DFT results

| Compound | Space group | Method | Theoretical density [g/cm^3] | E_compound − E_competing phases [meV per atom] | E_coh [eV per atom] | DOS at the Fermi level [per eV per atom] |
|---|---|---|---|---|---|---|
| Y2RhB6 | Pmma, #51 | r²SCAN | 5.90 | 53 | 6.31 | 0.34 |